DFT results

[WC] CaMnFeP2 in I-4m2, -2% biaxial strain in the (001) plane: electronic density of states near the Fermi level (within about 0.2 eV) = 0.907 states/eV per atom, elastic strain energy = 10.18 meV per atom, average in-plane normal stress (+ tensile, − compressive) = -5.821 GPa
[DFT (PBE)] CoRu in Cmme: atomic volume = 12.9 Å3/atom
[DFT (PBE)] TiPt3Si4 in Pm, at a pressure of 3 GPa: electronic density of states near the Fermi level (within about 0.2 eV) = 0.567 states/eV per atom
[DFT (PBEsol)] LaCuS2 in P21/c, at a pressure of 8 GPa: reciprocal of the direction-averaged inverse hole effective mass = 0.400 m0
[DFT (PBEsol)] CeZr in R-3m, +1.5% biaxial strain in the (0001) plane: electronic density of states near the Fermi level (within about 0.2 eV) = 2.470 states/eV per atom, Fermi-surface average of vF = 2.642 10⁵ m/s, elastic strain energy = 3.550 meV per atom, average in-plane normal stress (+ tensile, − compressive) = 1.767 GPa
[r2SCAN meta-GGA] TiTaRu2 in Fm-3m: atomic volume = 15.2 Å3/atom
[rev-vdW-DF2] SbBP2 in P-3m1: density = 4.582 g/cm³, average nearest-neighbor distance = 2.125 Å, unit cell dimension a = 3.235 Å, avg. NN distance at the P site (3 neighbors) = 2.097 Å
[DFT (PBE)] YSc2Ga2N5 in R3m (remark: without LO-TO splitting): highest optical phonon frequency at Γ = 623 1/cm